Simulation summary

The (010) surface of TiNbSi4 [Amm2] (3.6 Å film) was studied in PET-OMat-S (machine-learned potential), where its surface energy equals 2.0 J/m2.
Vanadium on the Ti site in SnTiSe$_{4}$ [No. 156] (1 in every 4 substituted) was studied in r²SCAN (remark: doubtful: the moment doesn't fit the electron count, so bands are partly filled on this k-mesh), where its net spin moment of the cell equals 1.165 μB and its largest spin moment on one atom equals 1.541 μB.
Within PBEsol, Ni4GeSi [Pmn21] is found to have a volume of 11 Å³/atom.
Al substituting for Si in 3C-SiC [F-43m] (1 in 16) was studied in PBEsol (remark: doubtful), where its net spin moment of the cell equals 0.211 μB and its largest spin moment on one atom equals 0.012 μB.
Within LDA, Zn on the In site (site 2 of 3) in ordered In$_{0.375}$Ga$_{0.625}$N [No. 156] (Zn doping level: 16.7%) (remark: doubtful: a missing or small moment may come from starting with too little spin, or none) is found to have a net spin moment of the cell of 0.000 μB and a largest spin moment on one atom of 0.000 μB.
Within HSE06@PBE, the (100) face of GaAl$_{2}$PAs$_{2}$ [No. 44] (4.0-Å-thick slab) is found to have a computed band gap of 2.6 eV.
Cu2O [Pn-3m] was studied in HSEsol, where its computed smallest direct gap equals 2.051 eV. In the lab, Cu2O (Pn-3m) shows a band gap of 2.2 eV (0 K).
Within r2SCAN+rVV10, a sheet of TaMo2S5Se [Cm] (2 layers) (remark: doubtful) is found to have a work function of 6.1 eV.
A sheet of MoNbS$_{4}$ [No. 12] (1 monolayer) was studied in LDA (remark: doubtful: it includes the strain energy of another functional's geometry), where its energy of formation equals -1.1 eV/atom.
Within PBEsol+D3, AgKCsSbCl$_{6}$ [No. 216] is found to have a bulk modulus of 42 GPa.
Within r²SCAN, the (11-20) surface of MgHgTe2 [R3m] (9.2 Å film) is found to have a surface energy of 0.3 J/m2.
Within r²SCAN, the (10$\bar{1}$1) face of AlAg [No. 166] (7.7-Å-thick slab) is found to have a work function of 4.1 eV.
Within PET-OMAD-S (machine-learned potential), the (11$\bar{2}$0) face of HgCdAsI [No. 160] (6.9-Å-thick slab) is found to have a surface energy of 0.2 J/m2.
Within LDA, the (100) face of ordered Ga$_{0.5}$Al$_{0.5}$N [No. 31] (9.4-Å-thick slab) (remark: doubtful: it includes the strain energy of another functional's geometry) is found to have a surface energy of 2.3 J/m2.
Within PET-OMAD-S (machine-learned potential), Co$_{3}$PtPd$_{2}$O$_{6}$ [No. 12] is found to have a volume of 10 Å³/atom.
A sheet of tungsten trisulfide (WS$_{3}$) [No. 130] (2 monolayers) was studied in LDA, where its computed smallest direct gap equals 1.136 eV.
Within PBEsol, the (11$\bar{2}$0) face of Sn$_{2}$Mg$_{2}$As$_{3}$ [No. 160] (4.1-Å-thick slab) is found to have a computed band gap of 0.0 eV.
Within PBE+D3, a sheet of Sn4SeS7 [P3m1] (2 layers) is found to have a cleavage energy of 0.3 J/m2.
A neutral Bi-site vacancy in BiSbTe$_{3}$ [No. 12] (pure-element reservoirs, 30-atom supercell) was studied in PET-OMat-S (machine-learned potential) (remark: doubtful: it includes the strain energy of another functional's geometry), where its defect formation energy equals 1.4 eV.
The (010) surface of InGa2PSb2 [Imm2] (8.6 Å film) was studied in WC (remark: doubtful: it includes the strain energy of another functional's geometry), where its surface energy equals 0.6 J/m2.
Within LDA, N on the C site (site 5 of 5) in ordered Sn$_{0.2}$Si$_{0.8}$C [No. 8] (1 in every 15 substituted) is found to have a substitution energy of -1.0 eV.
The (100) face of Al$_{2}$In$_{2}$S$_{5}$O [No. 5] (18.1-Å-thick slab) was studied in HSE06@PBE, where its electron affinity equals 4.5 eV.
Within r²SCAN, the (100) face of SnCuNi$_{2}$ [No. 40] (8.5-Å-thick slab) (remark: doubtful: it includes the strain energy of another functional's geometry) is found to have a surface energy of 1.3 J/m2.
The (001) face of tungsten carbide (WC) [No. 63] (8.9-Å-thick slab) was studied in PBEsol, where its work function equals 4.7 eV. In the lab, WC (P-6m2) shows a work function of 4.3 eV (approximate value).